1. WPF (space group P-6m2): DFT-LDA atomic volume 14 Å3/atom
2. NaTlO2 (space group R-3m): DFT (PBE) atomic volume 14 Å3/atom
3. trigonal GeSi₅ (space group No. 156): DFT (r2SCAN) atomic volume 21 Å3/atom
4. orthorhombic Fe₂MnPt₃Ni₂ (space group No. 47): PET-OMat-S (machine-learned potential) (remark: not the ground state) atomic volume 13 Å3/atom